a FeCu2Al4(0001) slab (R-3m) (6.6 Å thick film) was studied in DFT (PBEsol), where its density of states within about 0.2 eV of the Fermi level equals 0.447 states/eV per atom, its spin polarisation near the Fermi level equals 16.00 % and its largest spin moment on one atom equals 0.585 μB.
An Al_Ga[0] center (site 4 of 4) in InGa4AlP6 (Pmm2) (relative to the pure elements, supercell of 24 atoms) was studied in r2SCAN meta-GGA, where its formation energy equals -0.4 eV.
Within PET-OMat-S (machine-learned potential), the (110) surface of wurtzite-derived Mg2SbN3 (Cmc21) (15.4 Å film) is found to have a surface energy of 1.5 J/m².
A Co_Ni center (site 1 of 4) in Ni2InSn (Pmm2) (1-in-12 replacement) was studied in r2SCAN meta-GGA, where its density of states within about 0.4 eV of the Fermi level equals 0.489 states/eV per atom.